Simulation summary

crystal; system; theory; remark; IR band intensity per simulation cell (electric field along the surface normal) [km/mol]
α-cristobalite SiO2(101) with 4.9 single silanols per nm²; "band of the rock of CH3 bonded to In (mixed with the motion of the slab's own bonds; 3 modes per cell) at the reacting site after the step O-SiMe3* + InMe3 → O-InMe2* + SiMe4 (earlier: SiMe3(NMe2) binds at O-H and loses NMe2 as HNMe2), 1.6 nm² cell"; PBEsol; "not checked against measurements; another conformer than in r2SCAN+rVV10; the product may have lower forms; less sure, as it couples to atoms that were held"; 73
hydroxylated monoclinic HfO2(-111) with terminal and bridging OH densities of 2.3 and 2.3 nm⁻² respectively; "band of the Hf-F stretch of F bonded to Hf and W (mixed with the antisymmetric W-F stretch of F bonded to Hf and W; skeletal bend at W bonded to five F and two O; the lower in wavenumber of 2 such; one mode per cell) at the reacting site after the step O-H* + WF6 → O-WF5* + HF, in-plane cell area of 1.3 nm²"; PBEsol; "not checked against measurements; other bonds also changed, which the equation doesn't show; the product may have lower forms"; 0.9